crystal  space group  method  result
KLiCoCl4  P21/m  r²SCAN+U+rVV10  quadrupole coupling size (Li) 0.081 MHz; highest NQR line (Li) 0.042 MHz; field gradient Vzz (Co) -3.32 ×10²¹ V/m²; field gradient's asymmetry (Co) 0.10; quadrupole coupling size (Co) 33.7 MHz; highest NQR line (Co) 7.22 MHz
rhombohedral strontium mercury bromide Sr3HgBr8  R-3m  HSE06  computed band gap 2.78 eV
Cs2CuH3  P63/mmc  r²SCAN+rVV10 shifted to the HSE06 gap  onset of direct absorption at 1 per μm 3.30 eV; computed onset above band gap 0.36 eV; onset of direct absorption at 10 per μm 3.44 eV; direct absorption at 589 nm 0.00 per μm; efficiency of an ideal solar cell 0.5 μm thick by direct absorption 2.0 %
tetragonal indium tin antimonide InSn2Sb  I-42d  r²SCAN+rVV10  interband ε2 (3 eV) 17; interband ε2 (5 eV) 6.9